Calculated properties

| Crystal | Case | Theory | Remark | Result |
|---|---|---|---|---|
| monoclinic diarsenic tritelluride | boron dopant on a tellurium site, Wyckoff position 4i, 3-fold coordinated by As, average bond length 2.80 Å | DD-RSH-CAM | this charge state isn't settled | d_min(B–As), q = +3 2.03 angstrom; off-center displacement of B (charge state +3) 2.64 angstrom; d_min(B–As), q = +1 2.03 angstrom; off-center displacement of B (charge state +1) 2.52 angstrom |
| ZB indium monoarsenide | boron at an interstitial site | r2SCAN+rVV10 | - | d_min(B–As), q = +3 2.04 angstrom; d_min(B–As), q = +1 1.84 angstrom |
| CuAu-ordered Ga0.5Al0.5As | boron at an interstitial site, chemically ordered alloy | DD-RSH-CAM | - | d_min(B–As), q = +3 2.07 angstrom; d_min(B–Ga), q = +1 1.97 angstrom; d_min(B–As), q = -1 1.95 angstrom; d_min(B–As), q = -2 1.99 angstrom |